| compound | case | method | remark | Co 2p3/2 CLS relative to the substrate component [eV] | Co 2p3/2 core-level shift excluding final-state screening, relative to the same line of the substrate [eV] | Co 2p3/2 core-level shift from the substrate line (final-state part only) [eV] |
|---|---|---|---|---|---|---|
| bare Co(0001) | surface Co atom (bonded to 9 Co, and to O of the adsorbate; 0.1 Å above the adsorbate-free surface's top heavy atom; one of 2 alike) beside intact adsorbed tBuCOOH, coverage 1.19 per nm² | r2SCAN ΔSCF on r2SCAN+rVV10 geometries | its lab check passed, but had no case like this; about the mean of a spin-split line | -0.17 | -0.20 | 0.03 |